DFT results

DFT (r2SCAN) gives Zr2Pd3Cu4 [C2/m] an abs. cross section per particle volume (small sphere in water, 400–700 nm) of 11 μm²/μm³ and an abs. cross section per particle volume (small sphere in water, 700–1350 nm) of 5.2 μm²/μm³.
DFT (r2SCAN) predicts that Cu6Au [R-3m] has an abs. cross section per particle volume (small sphere in water, 400–700 nm) of 28 μm²/μm³ and an abs. cross section per particle volume (small sphere in water, 700–1350 nm) of 1.4 μm²/μm³.
DFT (r2SCAN) predicts that C15 DyMn2 has an abs. cross section per particle volume (small sphere in water, 400–700 nm) of 19 μm²/μm³ and an abs. cross section per particle volume (small sphere in water, 700–1350 nm) of 4.9 μm²/μm³.
DFT (r2SCAN) gives Sr2MgCu3Ge4 [P-4m2] an abs. cross section per particle volume (small sphere in water, 400–700 nm) of 25 μm²/μm³ and an abs. cross section per particle volume (small sphere in water, 700–1350 nm) of 6.4 μm²/μm³.